Q: What does r2SCAN give for oxygen vacancy with 2 incorporated hydrogen atoms near the interface of amorphous Al₂O₃ on amorphous InGaZnO₄ (a-Al₂O₃ side of interface 1, d = 1.2 Å) (remark: one site in one model; includes a wider rearrangement of the stack; a lower structure may be missing; the passivant doesn't stay bonded at the defect; an unsure charge correction; not checked against measurements)?
A: The dissociation energy into 2 separate interstitial H atoms 5.2 Å into amorphous Al₂O₃ (positive if bound), Fermi level at the valence band maximum of amorphous InGaZnO₄ is -0.51 eV, the H binding energy, positive when bound, referenced to 2 separate H_i 5.2 Å into a-Al₂O₃, EF at mid-gap of a-InGaZnO₄ is -0.51 eV and the BE (positive if bound) vs. 2 separate interstitial H 5.2 Å into a-Al₂O₃, EF set at the a-InGaZnO₄ CBM is -0.51 eV.